DFT results

Within r2SCAN+rVV10, wurtzite ZnO(0001) sandwiched between short-circuited Zr(0001) electrodes (8 cation planes thick, hcp Zr strained to fit the film, single domain, at the interface that the polarization points toward) (remark: not checked against measurements; an interface reacted) is found to have a number of contacts from film O to electrode Zr, normalized by interface area of 66.5 per nm², a min. contact length (film O to electrode Zr) of 2.29 Å, a ⟨d⟩ of O(film)–Zr(electrode) contacts of 2.30 Å, a number of contacts from film Zn to electrode Zr, normalized by interface area of 33.3 per nm², a min. contact length (film Zn to electrode Zr) of 2.81 Å and a ⟨d⟩ of Zn(film)–Zr(electrode) contacts of 2.82 Å.